First-principles data

We ran PBE on an isolated sheet of ordered SnSeTe0.25S0.75 and found that its theoretical band gap is 0.72 eV.